Within SCAN, a neutral sulfur vacancy (VS) (next to 1 Hf and 2 Ti) in ordered Hf0.5Ti0.5SSe (Pm, no. 6) (simulation box of 24 atoms) is found to have a density of electronic states g(E) within roughly 0.4 eV on either side of the Fermi level of 0.407 states/eV per atom.
Pt2AgSe4 (I4_1/amd, no. 141) was studied in DFT (LDA), where its density of electronic states g(E) within roughly 0.4 eV on either side of the Fermi level equals 0.438 states/eV per atom.